First-principles data

When a surface O atom (bonded to 3 Hf, and to Si of the adsorbate; 1.3 Å below the adsorbate-free surface's top heavy atom) beside reacted SiCl2 (split into ClSi (on Hf and O) and Cl (on Hf)) on surface-hydroxylated m-HfO₂(1̄11) (2.3 OH_t and 2.3 OH_br per nm²) (adsorption density 0.76 nm⁻²) is calculated with r2SCAN+rVV10 (remark: other products may be lower), the smallest bond length d(O–Hf) is 2.29 angstrom, the maximum bond distance r_max(O–Hf) is 2.30 angstrom and the interatomic distance of the O-Si bond (substrate to adsorbate) is 1.72 angstrom.